Relaxed structures from a DFT study of atomic H adsorbed on Mo(321) precovered with 3.0 (CH3)3CN per nm²

They can include metastable forms and reference structures, such as a clean host or a free molecule. Learned potentials proposed many of the starting structures, and made any amorphous part.

A slab (C20H46Mo99N5), relaxed in rev-vdW-DF2 with the first 45 atoms held:
170
Lattice="13.6343 0 0 -5.9991 12.2436 0 0 0 27.5" pbc="T T F"
Mo 0 0 6
Mo 2.363 1.36 6
Mo 4.727 2.721 6
Mo 7.09 4.081 6
Mo 9.453 5.442 6
Mo -1.818 6.802 6
Mo 0.545 8.162 6
Mo 2.909 9.523 6
Mo 5.272 10.883 6
Mo 9.271 0.291 6.841
Mo 11.635 1.652 6.841
Mo 0.364 3.012 6.841
Mo 2.727 4.373 6.841
Mo 5.09 5.733 6.841
Mo 7.453 7.093 6.841
Mo -3.818 8.454 6.841
Mo -1.454 9.814 6.841
Mo 0.909 11.175 6.841
Mo 4.908 0.583 7.683
Mo 7.272 1.943 7.683
Mo 9.635 3.304 7.683
Mo -1.636 4.664 7.683
Mo 0.727 6.025 7.683
Mo 3.09 7.385 7.683
Mo 5.454 8.745 7.683
Mo 7.817 10.106 7.683
Mo -3.454 11.466 7.683
Mo 0.545 0.875 8.525
Mo 2.909 2.235 8.525
Mo 5.272 3.595 8.525
Mo 7.635 4.956 8.525
Mo 9.998 6.316 8.525
Mo -1.272 7.677 8.525
Mo 1.091 9.037 8.525
Mo 3.454 10.397 8.525
Mo 5.817 11.758 8.525
Mo 9.817 1.166 9.366
Mo 12.18 2.526 9.366
Mo 0.909 3.887 9.366
Mo 3.272 5.247 9.366
Mo 5.636 6.608 9.366
Mo 7.999 7.968 9.366
Mo -3.272 9.328 9.366
Mo -0.909 10.689 9.366
Mo 1.454 12.049 9.366
Mo 3.076 0.103 10.235
Mo 5.446 1.476 10.2
Mo 7.802 2.831 10.204
Mo 10.189 4.178 10.21
Mo -1.089 5.555 10.199
Mo 1.287 6.906 10.222
Mo 3.652 8.279 10.207
Mo 6.002 9.637 10.226
Mo -5.256 10.997 10.221
Mo 8.217 5.866 11.042
Mo -3.053 7.212 11.031
Mo 12.386 0.415 11.091
Mo 1.111 1.774 11.097
Mo 3.478 3.136 11.069
Mo 5.832 4.491 11.063
Mo -0.691 8.575 11.064
Mo 1.677 9.92 11.063
Mo 4.022 11.302 11.096
Mo 7.995 0.686 11.851
Mo 10.327 2.079 11.871
Mo -0.89 3.428 11.906
Mo 1.477 4.774 11.872
Mo 3.829 6.147 11.913
Mo 6.213 7.521 11.875
Mo 8.578 8.862 11.901
Mo -2.702 10.215 11.93
Mo -0.347 11.604 11.886
Mo 3.714 1.028 12.743
Mo 8.394 3.692 12.73
Mo 10.737 5.095 12.74
Mo 6.027 2.36 12.775
Mo -0.532 6.442 12.75
Mo 1.856 7.763 12.766
Mo 4.208 9.165 12.848
Mo 6.624 10.504 12.753
Mo -4.693 11.874 12.923
Mo 6.409 5.331 13.427
Mo 12.779 1.271 13.541
Mo 1.626 2.581 13.547
Mo 8.715 6.705 13.454
Mo -0.112 9.406 13.452
Mo 2.105 10.842 13.546
Mo 4.509 12.133 13.538
Mo 3.967 3.953 13.594
Mo -2.532 8.028 13.553
Mo 6.183 0.183 14.235
Mo -0.433 4.256 14.238
Mo 4.433 6.814 14.226
Mo 6.755 8.331 14.249
Mo -2.071 10.955 14.243
Mo 8.512 1.601 14.344
Mo 1.861 5.52 14.254
Mo -4.575 9.565 14.307
Mo 10.857 2.935 14.372
N 0.901 0.922 14.608
N 3.844 10.376 14.567
N -2.784 9.27 15.327
N 3.604 5.311 15.358
H -1.745 3.96 15.583
H 6.17 10.04 15.739
N 9.486 2.565 15.77
H 3.219 1.064 15.919
H 2.912 8.22 15.931
H 5.374 8.391 15.978
C 4.016 10.102 16.022
C 1.059 0.732 16.081
H -2.561 6.692 16.07
H -0.912 7.358 16.108
H 8.072 10.882 16.074
H -3.275 11.595 16.151
H 8.127 4.816 16.312
C 5.392 9.473 16.291
H 6.75 12.05 16.285
C 2.512 0.402 16.438
H 1.153 2.886 16.432
H 4.975 3.228 16.391
H 1.922 9.62 16.375
C 2.915 9.16 16.514
H 4.659 12.149 16.467
H 3.234 2.934 16.588
C -1.884 7.362 16.627
C 7.794 11.843 16.56
H -0.459 2.18 16.665
H 9.842 5.068 16.704
C -2.46 8.781 16.705
H 2.921 11.856 16.665
C 0.616 2.005 16.821
C 3.799 5.008 16.804
H 5.898 5.611 16.795
H -0.503 9.737 16.752
C 3.917 11.412 16.813
H 7.028 2.557 16.853
C 4.08 3.515 16.968
C 8.919 4.574 17.039
C 9.131 3.053 17.11
H 9.127 8.122 17.058
H 1.644 4.852 17.159
C 4.982 5.8 17.377
H 4.777 6.88 17.37
H 5.661 9.471 17.359
C -1.413 9.685 17.373
H 2.684 0.467 17.525
H 2.318 6.473 17.467
C -3.747 8.759 17.542
H -1.785 10.708 17.523
C 7.833 2.382 17.585
C 2.516 5.394 17.559
H -1.742 6.943 17.638
H 3.055 8.923 17.581
H 7.966 1.296 17.703
H -4.161 9.771 17.661
H 7.87 11.708 17.651
H 11.199 3.243 17.762
H 0.813 1.919 17.902
H 4.068 11.231 17.89
H 4.244 3.253 18.026
H 8.636 4.974 18.026
H 10.466 1.657 18.132
C 10.277 2.74 18.086
H 5.168 5.502 18.422
H -1.134 9.276 18.358
H -3.545 8.353 18.546
H 7.512 2.796 18.554
H 2.605 5.151 18.631
H 10.021 3.092 19.098

A slab (C20H46Mo99N5), relaxed in rev-vdW-DF2 with the first 45 atoms held:
170
Lattice="13.6343 0 0 -5.9991 12.2436 0 0 0 27.5" pbc="T T F"
Mo 0 0 6
Mo 2.363 1.36 6
Mo 4.727 2.721 6
Mo 7.09 4.081 6
Mo 9.453 5.442 6
Mo -1.818 6.802 6
Mo 0.545 8.162 6
Mo 2.909 9.523 6
Mo 5.272 10.883 6
Mo 9.271 0.291 6.841
Mo 11.635 1.652 6.841
Mo 0.364 3.012 6.841
Mo 2.727 4.373 6.841
Mo 5.09 5.733 6.841
Mo 7.453 7.093 6.841
Mo -3.818 8.454 6.841
Mo -1.454 9.814 6.841
Mo 0.909 11.175 6.841
Mo 4.908 0.583 7.683
Mo 7.272 1.943 7.683
Mo 9.635 3.304 7.683
Mo -1.636 4.664 7.683
Mo 0.727 6.025 7.683
Mo 3.09 7.385 7.683
Mo 5.454 8.745 7.683
Mo 7.817 10.106 7.683
Mo -3.454 11.466 7.683
Mo 0.545 0.875 8.525
Mo 2.909 2.235 8.525
Mo 5.272 3.595 8.525
Mo 7.635 4.956 8.525
Mo 9.998 6.316 8.525
Mo -1.272 7.677 8.525
Mo 1.091 9.037 8.525
Mo 3.454 10.397 8.525
Mo 5.817 11.758 8.525
Mo 9.817 1.166 9.366
Mo 12.18 2.526 9.366
Mo 0.909 3.887 9.366
Mo 3.272 5.247 9.366
Mo 5.636 6.608 9.366
Mo 7.999 7.968 9.366
Mo -3.272 9.328 9.366
Mo -0.909 10.689 9.366
Mo 1.454 12.049 9.366
Mo 3.088 0.103 10.239
Mo 5.447 1.478 10.218
Mo 7.809 2.827 10.211
Mo 10.184 4.193 10.211
Mo -1.091 5.552 10.2
Mo 1.281 6.911 10.218
Mo 3.646 8.278 10.219
Mo 6.02 9.646 10.231
Mo -5.256 11.002 10.22
Mo 8.209 5.856 11.029
Mo -0.686 8.575 11.039
Mo 12.387 0.417 11.064
Mo 1.122 1.777 11.101
Mo 3.475 3.13 11.074
Mo 5.834 4.479 11.079
Mo -3.072 7.217 11.061
Mo 1.655 9.921 11.07
Mo 4.032 11.302 11.066
Mo 7.992 0.688 11.847
Mo 10.319 2.059 11.883
Mo -0.887 3.435 11.899
Mo 1.473 4.783 11.882
Mo 3.828 6.13 11.912
Mo 6.201 7.486 11.895
Mo 8.56 8.882 11.91
Mo -2.689 10.212 11.902
Mo -0.345 11.577 11.917
Mo 8.4 3.688 12.75
Mo 10.722 5.092 12.743
Mo -0.53 6.456 12.741
Mo 3.734 0.981 12.788
Mo 6.04 2.37 12.787
Mo 1.848 7.791 12.789
Mo 4.209 9.174 12.759
Mo 6.578 10.479 12.786
Mo -4.702 11.913 12.873
Mo 6.418 5.319 13.441
Mo 12.779 1.298 13.519
Mo 1.619 2.574 13.549
Mo 8.712 6.683 13.529
Mo -2.479 8.054 13.465
Mo 2.237 10.806 13.461
Mo 4.525 12.178 13.457
Mo 3.941 3.952 13.597
Mo -0.165 9.414 13.574
Mo 6.292 0.133 14.231
Mo -0.433 4.272 14.236
Mo 4.403 6.905 14.222
Mo -4.464 9.591 14.241
Mo 1.846 5.559 14.253
Mo 6.636 8.246 14.271
Mo -2.217 10.981 14.296
Mo 8.54 1.549 14.37
Mo 10.876 2.945 14.384
N 0.857 0.9 14.587
N 3.616 5.287 15.301
N 8.454 7.918 15.296
N -0.408 10.676 15.313
H -1.707 3.944 15.593
N 9.687 2.276 15.833
H 10.348 5.953 15.932
H -2.649 7.617 16.01
H 8.136 10.742 15.98
C 0.926 0.645 16.053
H 3.052 1.199 16.104
H 1.855 9.295 16.067
H -3.288 11.659 16.136
H 6.692 11.761 16.061
H 2.069 11.05 16.339
H 5.995 4.688 16.38
H 7.988 5.492 16.418
C 7.725 11.667 16.432
C 2.375 0.424 16.495
H 0.763 2.788 16.46
H 5.001 3.222 16.468
C -3.305 6.884 16.519
H -0.389 8.202 16.478
H -0.755 1.898 16.607
C 8.906 7.442 16.635
C 3.885 5.07 16.747
C 1.562 10.141 16.713
C 0.038 10.331 16.693
C 0.324 1.841 16.807
C 5.149 4.223 16.907
H 4.846 7.031 16.937
H 2.627 3.328 16.97
C 7.978 6.332 17.131
H 7.511 1.559 17.156
H 1.764 4.868 17.239
H 6.947 6.702 17.221
C -0.627 9.034 17.162
H -1.719 9.157 17.192
H 9.568 0.01 17.28
H 6.009 0.194 17.269
C 9.587 2.193 17.297
H 3.11 7.02 17.341
H -4.074 9.41 17.323
H 7.722 3.308 17.4
C 2.716 4.332 17.4
C 4.045 6.444 17.422
H 11.187 0.721 17.468
H -2.864 6.682 17.51
H 7.719 11.522 17.524
H 2.456 0.384 17.593
H 10.041 4.296 17.626
C 8.878 8.603 17.638
C -0.365 11.471 17.64
C 8.107 2.32 17.686
H 7.863 9.018 17.721
H 1.926 9.944 17.735
H -1.459 11.539 17.72
C 10.131 0.827 17.752
H 11.457 3.231 17.762
H 0.483 1.748 17.894
C 10.383 3.314 17.979
H 5.417 4.106 17.97
H 8.302 5.96 18.117
H -0.281 8.766 18.174
H 2.876 4.234 18.486
H 4.301 6.335 18.488
H 9.195 8.255 18.633
H 0.046 11.306 18.649
H 10.052 0.727 18.847
H 7.964 2.18 18.769
H 10.241 3.265 19.07

A slab (C20H46Mo99N5), relaxed in rev-vdW-DF2 with the first 45 atoms held:
170
Lattice="13.6343 0 0 -5.9991 12.2436 0 0 0 27.5" pbc="T T F"
Mo 0 0 6
Mo 2.363 1.36 6
Mo 4.727 2.721 6
Mo 7.09 4.081 6
Mo 9.453 5.442 6
Mo -1.818 6.802 6
Mo 0.545 8.162 6
Mo 2.909 9.523 6
Mo 5.272 10.883 6
Mo 9.271 0.291 6.841
Mo 11.635 1.652 6.841
Mo 0.364 3.012 6.841
Mo 2.727 4.373 6.841
Mo 5.09 5.733 6.841
Mo 7.453 7.093 6.841
Mo -3.818 8.454 6.841
Mo -1.454 9.814 6.841
Mo 0.909 11.175 6.841
Mo 4.908 0.583 7.683
Mo 7.272 1.943 7.683
Mo 9.635 3.304 7.683
Mo -1.636 4.664 7.683
Mo 0.727 6.025 7.683
Mo 3.09 7.385 7.683
Mo 5.454 8.745 7.683
Mo 7.817 10.106 7.683
Mo -3.454 11.466 7.683
Mo 0.545 0.875 8.525
Mo 2.909 2.235 8.525
Mo 5.272 3.595 8.525
Mo 7.635 4.956 8.525
Mo 9.998 6.316 8.525
Mo -1.272 7.677 8.525
Mo 1.091 9.037 8.525
Mo 3.454 10.397 8.525
Mo 5.817 11.758 8.525
Mo 9.817 1.166 9.366
Mo 12.18 2.526 9.366
Mo 0.909 3.887 9.366
Mo 3.272 5.247 9.366
Mo 5.636 6.608 9.366
Mo 7.999 7.968 9.366
Mo -3.272 9.328 9.366
Mo -0.909 10.689 9.366
Mo 1.454 12.049 9.366
Mo 3.11 0.111 10.218
Mo 5.441 1.463 10.232
Mo 7.81 2.836 10.197
Mo 10.169 4.19 10.202
Mo -1.081 5.544 10.208
Mo 1.278 6.92 10.209
Mo 3.649 8.263 10.236
Mo 6.015 9.637 10.209
Mo -5.267 10.994 10.223
Mo -3.053 7.227 11.043
Mo -0.688 8.573 11.031
Mo 12.388 0.42 11.092
Mo 1.12 1.77 11.084
Mo 3.474 3.137 11.092
Mo 5.84 4.495 11.067
Mo 8.196 5.852 11.057
Mo 1.676 9.939 11.075
Mo 4.04 11.283 11.063
Mo 8.023 0.717 11.888
Mo 10.362 2.045 11.854
Mo -0.931 3.448 11.883
Mo 1.467 4.78 11.894
Mo 3.843 6.139 11.906
Mo 6.197 7.506 11.908
Mo 8.579 8.879 11.877
Mo -2.692 10.225 11.902
Mo -0.342 11.582 11.927
Mo 6.071 2.393 12.738
Mo 10.741 5.064 12.718
Mo -0.533 6.457 12.741
Mo 8.392 3.714 12.764
Mo 1.819 7.821 12.799
Mo 4.232 9.137 12.775
Mo 6.576 10.53 12.844
Mo -4.639 11.854 12.754
Mo 3.668 0.997 12.927
Mo 8.775 6.689 13.425
Mo 12.889 1.222 13.522
Mo 1.507 2.628 13.518
Mo 3.989 3.932 13.546
Mo -2.553 8.076 13.457
Mo -0.178 9.413 13.54
Mo 2.254 10.786 13.467
Mo 6.343 5.303 13.577
Mo 4.477 12.211 13.552
Mo 6.284 0.096 14.231
Mo 8.55 1.566 14.246
Mo 1.91 5.584 14.232
Mo 6.803 8.175 14.214
Mo 10.842 2.94 14.333
Mo -0.424 4.279 14.295
Mo 4.246 6.9 14.294
Mo -4.51 9.684 14.254
Mo -2.21 10.942 14.33
N 3.239 2.283 14.609
N 6.219 11.732 14.568
H 2.404 7.41 14.703
N 6.023 6.625 15.327
N -0.396 10.657 15.326
N -1.769 3.901 15.732
H -5.092 11.262 15.777
H 2.05 9.668 15.921
H 5.105 9.71 15.991
H 7.636 9.67 15.967
C 6.394 11.478 16.026
H 1.739 0.676 16.078
H 5.412 1.475 16.09
C 3.326 2.121 16.088
H 0.029 8.059 16.088
H 5.183 3.22 16.246
H 6.817 4.207 16.17
H -2.618 12.179 16.156
H 10.209 5.941 16.31
C 7.711 10.739 16.301
H -0.387 1.212 16.419
H 2.764 4.208 16.428
H 8.206 5.28 16.368
H -1.738 6.456 16.427
H 4.274 11.222 16.408
C 2.742 0.778 16.507
H 1.408 3.059 16.525
C 5.21 10.657 16.549
H 11.487 1.106 16.619
C 4.771 2.252 16.556
C 6.31 6.262 16.747
C 0.056 10.169 16.661
C 1.586 10.245 16.748
H 1.928 11.29 16.684
C 12.43 0.567 16.783
C 2.471 3.2 16.776
C 7.218 5.03 16.782
H -1.498 8.659 16.789
C -2.521 5.875 16.933
C -0.401 8.721 16.861
H 4.443 5.171 16.999
H 7.993 7.636 16.957
H 9.584 3.502 17.072
C -2.069 4.414 17.076
H 7.962 10.704 17.372
H -0.001 4.972 17.484
C 4.988 5.994 17.475
H 4.345 6.89 17.453
C 7.039 7.408 17.461
H 6.418 8.314 17.49
H 2.692 0.684 17.604
H 5.331 10.437 17.623
H 4.85 2.153 17.651
C 10.454 3.588 17.742
H 1.952 9.814 17.695
H -0.264 12.089 17.655
H 7.351 4.669 17.815
H -0.089 8.344 17.85
H -1.645 10.957 17.779
C -0.547 11.034 17.777
H 12.563 0.4 17.864
H 2.588 3.16 17.872
C -0.799 4.362 17.939
H -2.727 6.324 17.919
H 10.804 2.575 17.985
H -0.437 3.328 18.036
H 5.172 5.728 18.529
H 7.268 7.119 18.5
H 10.122 4.068 18.677
H -0.181 10.691 18.757
H -1.004 4.755 18.948

A slab (C20H46Mo99N5), relaxed in rev-vdW-DF2 with the first 45 atoms held:
170
Lattice="13.6343 0 0 -5.9991 12.2436 0 0 0 27.5" pbc="T T F"
Mo 0 0 6
Mo 2.363 1.36 6
Mo 4.727 2.721 6
Mo 7.09 4.081 6
Mo 9.453 5.442 6
Mo -1.818 6.802 6
Mo 0.545 8.162 6
Mo 2.909 9.523 6
Mo 5.272 10.883 6
Mo 9.271 0.291 6.841
Mo 11.635 1.652 6.841
Mo 0.364 3.012 6.841
Mo 2.727 4.373 6.841
Mo 5.09 5.733 6.841
Mo 7.453 7.093 6.841
Mo -3.818 8.454 6.841
Mo -1.454 9.814 6.841
Mo 0.909 11.175 6.841
Mo 4.908 0.583 7.683
Mo 7.272 1.943 7.683
Mo 9.635 3.304 7.683
Mo -1.636 4.664 7.683
Mo 0.727 6.025 7.683
Mo 3.09 7.385 7.683
Mo 5.454 8.745 7.683
Mo 7.817 10.106 7.683
Mo -3.454 11.466 7.683
Mo 0.545 0.875 8.525
Mo 2.909 2.235 8.525
Mo 5.272 3.595 8.525
Mo 7.635 4.956 8.525
Mo 9.998 6.316 8.525
Mo -1.272 7.677 8.525
Mo 1.091 9.037 8.525
Mo 3.454 10.397 8.525
Mo 5.817 11.758 8.525
Mo 9.817 1.166 9.366
Mo 12.18 2.526 9.366
Mo 0.909 3.887 9.366
Mo 3.272 5.247 9.366
Mo 5.636 6.608 9.366
Mo 7.999 7.968 9.366
Mo -3.272 9.328 9.366
Mo -0.909 10.689 9.366
Mo 1.454 12.049 9.366
Mo 3.083 0.118 10.217
Mo 5.447 1.465 10.211
Mo 7.815 2.836 10.208
Mo 10.18 4.188 10.2
Mo -1.081 5.548 10.226
Mo 1.283 6.919 10.22
Mo 3.656 8.282 10.229
Mo 6.017 9.64 10.219
Mo -5.274 10.986 10.238
Mo 5.843 4.498 11.029
Mo -3.048 7.212 11.039
Mo 12.389 0.418 11.095
Mo 1.109 1.773 11.071
Mo 3.469 3.119 11.08
Mo 8.2 5.855 11.061
Mo -0.709 8.559 11.071
Mo 1.671 9.945 11.068
Mo 4.029 11.296 11.065
Mo -0.369 11.569 11.85
Mo 7.972 0.712 11.893
Mo 10.363 2.06 11.872
Mo -0.901 3.42 11.901
Mo 1.465 4.769 11.911
Mo 3.837 6.128 11.899
Mo 6.199 7.519 11.909
Mo 8.585 8.853 11.899
Mo -2.705 10.215 11.916
Mo 6.024 2.342 12.742
Mo 8.365 3.729 12.745
Mo 10.738 5.089 12.748
Mo 3.673 1.013 12.783
Mo -0.513 6.425 12.792
Mo 1.842 7.809 12.761
Mo 4.21 9.115 12.786
Mo -4.628 11.865 12.783
Mo 6.576 10.556 12.867
Mo 4.052 3.965 13.444
Mo 12.896 1.221 13.54
Mo 6.342 5.325 13.535
Mo 8.797 6.695 13.46
Mo -0.123 9.443 13.467
Mo 2.171 10.793 13.456
Mo 4.425 12.184 13.511
Mo 1.569 2.59 13.604
Mo -2.529 8.056 13.572
Mo 2.026 5.541 14.229
Mo 6.808 8.238 14.231
Mo -2.067 11.034 14.237
Mo 8.515 1.571 14.316
Mo 10.809 2.926 14.279
Mo -0.52 4.178 14.286
Mo 4.273 6.892 14.276
Mo -4.574 9.623 14.298
Mo 6.157 0.175 14.355
N 6.136 11.782 14.575
N 1.257 3.908 15.311
N 6.103 6.574 15.295
N -2.753 9.32 15.307
H -1.799 3.824 15.623
N 7.335 0.907 15.793
H 8.036 4.663 15.93
H 5.669 9.414 15.95
H 8.648 6.338 16.004
C 6.201 11.535 16.042
H -0.517 7.89 16.051
H 7.935 10.234 16.129
H 4.283 10.496 16.074
H -5.289 12.007 16.086
H 3.715 3.438 16.212
H -0.241 9.642 16.292
H 2.827 1.912 16.392
C 5.317 10.351 16.425
H 10.591 0.653 16.524
H 12.183 1.435 16.48
H 5.688 4.163 16.464
C 8.007 5.594 16.518
H -2.775 6.872 16.537
C 7.642 11.26 16.483
C 6.575 6.129 16.638
C 1.617 3.689 16.74
C -0.773 8.755 16.686
C -2.291 8.992 16.686
C 11.654 0.521 16.784
C 2.942 2.927 16.808
H 2.472 5.702 16.915
H 0.479 1.869 16.995
C 5.67 5.015 17.162
C -2.986 7.729 17.198
H 9.56 7.882 17.234
H -2.221 11.11 17.211
H 5.221 0.281 17.322
C 7.308 0.892 17.261
H 4.634 5.37 17.254
H 7.199 8.121 17.282
H 5.469 2.041 17.382
H -0.43 3.346 17.42
C 1.725 5.063 17.423
H 0.754 5.583 17.386
H 1.237 10.958 17.353
H 2.881 11.633 17.424
H 9.212 1.948 17.494
C 0.555 2.859 17.462
H 7.78 3.001 17.489
H 8.455 5.403 17.507
H 5.321 10.195 17.516
C 6.538 7.307 17.62
C -2.639 10.171 17.608
H 7.726 11.223 17.581
C 5.86 1.077 17.733
H 5.515 7.704 17.709
H -0.4 8.56 17.706
H -3.729 10.291 17.687
C 8.167 2.032 17.826
H 3.298 2.845 17.848
C 1.845 11.781 17.755
H 11.74 0.402 17.876
H 6.008 4.666 18.152
H -2.638 7.48 18.214
H 0.837 2.721 18.518
H 2.029 4.96 18.477
H 6.875 6.983 18.618
H -2.232 10.014 18.619
H 5.793 1.045 18.833
H 8.154 2.015 18.928
H 1.819 11.736 18.856

A slab (C20H45Mo99N5), relaxed in rev-vdW-DF2 with the first 45 atoms held:
169
Lattice="13.6343 0 0 -5.9991 12.2436 0 0 0 27.5" pbc="T T F"
Mo 0 0 6
Mo 2.363 1.36 6
Mo 4.727 2.721 6
Mo 7.09 4.081 6
Mo 9.453 5.442 6
Mo -1.818 6.802 6
Mo 0.545 8.162 6
Mo 2.909 9.523 6
Mo 5.272 10.883 6
Mo 9.271 0.291 6.841
Mo 11.635 1.652 6.841
Mo 0.364 3.012 6.841
Mo 2.727 4.373 6.841
Mo 5.09 5.733 6.841
Mo 7.453 7.093 6.841
Mo -3.818 8.454 6.841
Mo -1.454 9.814 6.841
Mo 0.909 11.175 6.841
Mo 4.908 0.583 7.683
Mo 7.272 1.943 7.683
Mo 9.635 3.304 7.683
Mo -1.636 4.664 7.683
Mo 0.727 6.025 7.683
Mo 3.09 7.385 7.683
Mo 5.454 8.745 7.683
Mo 7.817 10.106 7.683
Mo -3.454 11.466 7.683
Mo 0.545 0.875 8.525
Mo 2.909 2.235 8.525
Mo 5.272 3.595 8.525
Mo 7.635 4.956 8.525
Mo 9.998 6.316 8.525
Mo -1.272 7.677 8.525
Mo 1.091 9.037 8.525
Mo 3.454 10.397 8.525
Mo 5.817 11.758 8.525
Mo 9.817 1.166 9.366
Mo 12.18 2.526 9.366
Mo 0.909 3.887 9.366
Mo 3.272 5.247 9.366
Mo 5.636 6.608 9.366
Mo 7.999 7.968 9.366
Mo -3.272 9.328 9.366
Mo -0.909 10.689 9.366
Mo 1.454 12.049 9.366
Mo 3.091 0.102 10.238
Mo 5.449 1.478 10.217
Mo 7.812 2.827 10.212
Mo 10.184 4.196 10.212
Mo -1.092 5.552 10.201
Mo 1.281 6.911 10.222
Mo 3.646 8.28 10.22
Mo 6.02 9.644 10.229
Mo -5.253 10.999 10.218
Mo 8.21 5.859 11.03
Mo -0.685 8.573 11.039
Mo 12.392 0.416 11.067
Mo 1.125 1.774 11.097
Mo 3.476 3.131 11.073
Mo 5.835 4.481 11.08
Mo -3.073 7.218 11.063
Mo 1.655 9.921 11.07
Mo 4.034 11.307 11.068
Mo 7.995 0.688 11.85
Mo 10.338 2.074 11.899
Mo -0.886 3.434 11.899
Mo 1.468 4.779 11.888
Mo 3.827 6.131 11.911
Mo 6.201 7.488 11.897
Mo 8.564 8.882 11.911
Mo -2.686 10.214 11.902
Mo -0.34 11.578 11.915
Mo 8.389 3.704 12.742
Mo -0.532 6.46 12.746
Mo 3.737 0.982 12.789
Mo 6.039 2.376 12.785
Mo 10.722 5.099 12.754
Mo 1.844 7.793 12.789
Mo 4.205 9.176 12.758
Mo 6.577 10.48 12.787
Mo -4.694 11.913 12.875
Mo 6.417 5.325 13.443
Mo 12.788 1.286 13.517
Mo 1.632 2.567 13.542
Mo 8.708 6.691 13.536
Mo -2.478 8.061 13.464
Mo 2.242 10.806 13.467
Mo 4.536 12.155 13.461
Mo 3.942 3.952 13.595
Mo -0.161 9.42 13.575
Mo 6.294 0.147 14.238
Mo -0.428 4.273 14.222
Mo 4.394 6.907 14.22
Mo -4.463 9.597 14.24
Mo 10.876 2.924 14.319
Mo 1.837 5.551 14.252
Mo 6.631 8.252 14.273
Mo -2.21 10.983 14.298
Mo 8.522 1.536 14.351
N 0.865 0.897 14.586
N 3.607 5.287 15.298
N 8.448 7.934 15.301
N -0.394 10.681 15.312
N 9.697 2.272 15.791
H 10.389 6.028 15.944
H -2.659 7.708 16.048
H 8.136 10.763 15.992
C 0.922 0.662 16.055
H 3.042 1.231 16.127
H 1.81 9.21 16.079
H 6.689 11.777 16.067
H -3.282 11.692 16.156
H 2.121 10.958 16.291
H 0.775 2.809 16.446
H 5.997 4.687 16.357
H 8.019 5.502 16.4
C 7.721 11.687 16.44
C 2.367 0.453 16.514
H -0.764 1.931 16.527
H 5 3.224 16.458
C -3.297 6.951 16.542
C 8.897 7.466 16.643
H -0.47 8.25 16.563
C 3.89 5.075 16.743
C 1.571 10.09 16.701
C 0.059 10.358 16.695
C 0.306 1.87 16.778
C 5.154 4.226 16.893
H 4.858 7.034 16.917
H 2.629 3.337 16.991
C 7.993 6.332 17.125
H 6.177 0.232 17.201
H 6.954 6.679 17.219
C -0.665 9.115 17.217
H -1.75 9.29 17.248
H 9.527 0.079 17.349
H 7.548 1.687 17.271
C 9.647 2.254 17.259
H 1.774 4.883 17.258
H 3.126 7.03 17.338
H 11.186 0.714 17.43
H 7.828 3.439 17.369
C 2.725 4.344 17.413
C 4.06 6.45 17.412
H -4.133 9.442 17.353
H 11.568 3.268 17.533
H 10.16 4.353 17.491
H -2.865 6.754 17.538
H 7.713 11.547 17.533
H 2.437 0.414 17.614
C 8.827 8.623 17.649
C -0.266 11.552 17.605
C 8.195 2.463 17.709
H 7.803 9.02 17.712
H 1.939 9.907 17.724
H -1.353 11.701 17.676
C 10.151 0.888 17.756
C 10.518 3.377 17.841
H 0.412 1.782 17.872
H 5.432 4.11 17.954
H 8.324 5.954 18.106
H -0.324 8.869 18.236
H 2.897 4.253 18.497
H 4.326 6.345 18.476
H 0.131 11.394 18.62
H 9.128 8.275 18.65
H 8.107 2.411 18.806
H 10.118 0.842 18.856
H 10.479 3.364 18.942
